{"formula": "HgAlSCl", "sg": "P3m1", "xc": "MACE-MPA-0 (machine-learned potential)", "incompressibility [GPa]": 18}